With r²SCAN+D3(BJ)-ATM, we obtain for ordered LiZnAs<sub>0.5</sub>P<sub>0.5</sub> in Cm a CBM effective mass of 0.21 m₀. Calculations on MgScAlHfN<sub>4</sub> in P2/m with HSE06 yield a CBM effective mass of 0.33 m₀. Calculations on ordered Cs<sub>1.5</sub>K<sub>0.5</sub>AuP in Pm with r²SCAN yield a CBM effective mass of 0.43 m₀. Calculations on Ga2CO in I-42d with r²SCAN yield a CBM effective mass of 0.18 m₀. Calculations on CuCdScS<sub>3</sub> in Cm with r²SCAN (remark: doubtful) yield a CBM effective mass of 0.38 m₀. Calculations on LaScInN3 in Imm2 with PBEsol (remark: doubtful: the gap is so narrow that the bands may be inverted) yield a CBM effective mass of 0.22 m₀. With PBEsol+D3(BJ), we obtain for Ag2GeS4Zn in Pc, No. 7 a CBM effective mass of 0.16 m₀. With PBEsol, we obtain for CaIn2PbCl6 in R3 a CBM effective mass of 1.54 m₀. With HISS, we obtain for NaIrS2 in P-3m1 a CBM effective mass of 0.41 m₀. With r²SCAN, we obtain for BaLaAgS<sub>3</sub> in Cmcm a CBM effective mass of 0.82 m₀. With LDA, we obtain for Ca3SnPb2Se6 in C2/m (remark: doubtful: the gap is so narrow that the bands may be inverted) a CBM effective mass of 0.09 m₀. With PBEsol, we obtain for Al3InSi2O10 in Pnn2 a CBM effective mass of 0.41 m₀. Calculations on Fr2Ga2Bi2O in C2/m with r²SCAN (remark: doubtful: the gap is so narrow that the bands may be inverted) yield a CBM effective mass of 0.18 m₀. Calculations on Fr<sub>2</sub>CaH<sub>4</sub> in I4/mmm with PBEsol yield a CBM effective mass of 0.50 m₀. With HSE06, we obtain for BaTiP<sub>2</sub>O<sub>8</sub> in P-3m1 (remark: doubtful) a CBM effective mass of 1.22 m₀. Calculations on ordered Sc<sub>0.5</sub>In<sub>0.25</sub>Al<sub>0.25</sub>N in R-3m with rMS-RPBEl yield a CBM effective mass of 0.53 m₀. With PBEsol, we obtain for BaPbHf<sub>2</sub>O<sub>6</sub> in Imm2 a CBM effective mass of 0.40 m₀. With r²SCAN+SOC, we obtain for TiSi<sub>5</sub>C<sub>6</sub> in P3m1 a CBM effective mass of 1.05 m₀. Calculations on LuTaN<sub>2</sub>O in Ima2 with SG4 yield a CBM effective mass of 0.45 m₀. Calculations on KAcSeTe in R3m with r²SCAN+D3(BJ) yield a CBM effective mass of 0.54 m₀. With r²SCAN, we obtain for Cs<sub>5</sub>H<sub>4</sub>F in R-3m (remark: doubtful) a CBM effective mass of 0.60 m₀. With BLYP, we obtain for Sc<sub>8</sub>S<sub>5</sub>O<sub>7</sub> in C2 a CBM effective mass of 0.95 m₀. Calculations on B2BaMgO5 in C2, No. 5 with r²SCAN yield a CBM effective mass of 0.52 m₀. Calculations on SrCaO2 in I41/amd with PBEsol yield a CBM effective mass of 0.53 m₀.